| Formula | Symmetry | Functional | Cell volume per atom [Å^3/atom] |
|---|---|---|---|
| orthorhombic ordered Sc0.8Al0.2N | Cmc21 | DFT (r2SCAN) | 11 |
| monoclinic Y2Mg4C3Se | P21/c | DFT (r2SCAN) | 19 |